At the rev-vdW-DF2 level, PtCl2(CO)2* scission to PtCl(CO)2* + Cl* on Si-terminated PtSi (011) (axis convention b < a < c) precovered by 17.7 Pt nm⁻² (in-plane cell area 1.58 nm²) (remark: the surface itself rearranges) shows a stretched Pt-Cl bond length in the TS geometry (bond breaking) of 2.90 Å, an absolute value of the transition-state imaginary frequency, frozen slab of 69 cm-1, a net QTAIM charge on the adsorbate in the transition state of -0.55 e and a zero-point energy contribution to the forward activation barrier of -0.01 eV.